Computed values

ReSbOF9 (space group P21/c) by r2SCAN+rVV10 => calculated lowest direct bandgap 1.66 eV, bandgap calculated with spin–orbit coupling (SOC) 1.54 eV
FeSO4·2H2O (space group Pccn) by HSE06 => calculated lowest direct bandgap 4.27 eV
CsEu(CO3)2 (space group C2/c) by HSE06 => calculated lowest direct bandgap 2.58 eV
RuOCl2 (space group Immm) by HSE06 => calculated lowest direct bandgap 2.09 eV
RbAsSe2 (space group C2/c) by HSE06 => calculated lowest direct bandgap 2.43 eV, bandgap calculated with spin–orbit coupling (SOC) 2.37 eV
C8H12IN3 (space group P-1) by HSE06 => calculated lowest direct bandgap 4.52 eV, bandgap calculated with spin–orbit coupling (SOC) 4.22 eV, calculated min. direct gap (incl. SOC) 4.27 eV
YMgScSe4 (space group Imma) by HSE06 => calculated lowest direct bandgap 2.07 eV, bandgap calculated with spin–orbit coupling (SOC) 1.93 eV, calculated min. direct gap (incl. SOC) 1.93 eV
C14H14MoO6 (space group P-1) by HSE06 => calculated lowest direct bandgap 3.49 eV, bandgap calculated with spin–orbit coupling (SOC) 3.47 eV